BaPd4P2 (space group P42/mnm) was studied in r²SCAN, where its atomic volume equals 17.7 Å3/atom.